[SevenNet-l3i5 (machine-learned potential)] monoclinic ordered In0.75Ga0.25As0.75Sb0.25 [Pm, #6], Hf atom occupying an In lattice site (Hf_In) (next to 2 As and 2 Sb), 1 in 12: energy of substitution = 0.22 eV